Q: What does r²SCAN give for Ag?
A: The bulk modulus is 105 GPa.
Experimentally, Ag (Fm-3m) has a bulk modulus of 100.7 GPa (300 K).

Task: estimate the SevenNet-0+D3(BJ) (machine-learned potential) result for Na3AlSiSe (space group Ima2).
Answer: bulk modulus 28 GPa

Q: What does PET-OMAD-S (machine-learned potential) give for NbSiC2 (space group R3m)?
A: The bulk modulus is 196 GPa.

Task: estimate the SevenNet-l3i5 (machine-learned potential) result for FePtPdNi (space group Pmmm).
Answer: bulk modulus 172 GPa